α-cristobalite SiO2(101) with 4.9 single silanols per nm², O atom (in C2H7O3Si; bonded to H and Si; accepting an H bond from O, donating an H bond to O) of the adsorbed product of the step O-Si(nPr)(OMe)2* + H2O → O-Si(OH)(OMe)2* + C3H8 (earlier: Si(nPr)(OMe)3 binds at O-H and loses OMe as MeOH), coverage 0.61 per nm²
functional: r2SCAN on r2SCAN+rVV10 geometries
remark: the product may have lower forms
atoms-in-molecules (AIM) charge on O in the ground state: -1.49 e
final-state Bader charge of O, including the core-hole charge: -0.91 e
number of electrons gained by the adsorbate on core-hole formation from Bader analysis, which overestimates the charge transfer: 0.15

monoclinic HfO2 in P21/c, Rh on Hf's site, charge -1, atom: O with 3 Hf at 2.06 to 2.11 Å, 2.8 Å from the defect
functional: r²SCAN
QTAIM atomic charge of O in the ground state: -1.30 e
shift in the QTAIM atomic charge of O from its value in the defect-free crystal: 0.05 e